Calculated properties

## V2Co in P42/mnm
r2SCAN results
formation energy: -0.13 eV per atom

## Sb<sub>2</sub>Se<sub>2</sub>S in Pnma
r²SCAN+rVV10 results
formation energy: -0.29 eV per atom